* orthorhombic chlorine trifluoride (ClF3) (Pnma, no. 62): r2SCAN+rVV10 electron effective mass along [100] 3.1 m_e, effective electron mass in the c direction 7.2 m_e, effective electron mass in the b direction 14 m_e
* triclinic C18H10Cl2O2S2 (P-1, no. 2): r2SCAN+rVV10 electron eff. mass (13° off the (100) normal) 5.0 m_e, effective electron mass at 17° to the [1−11] direction 17 m_e, effective electron mass at 6° to the [1−1−1] direction 24 m_e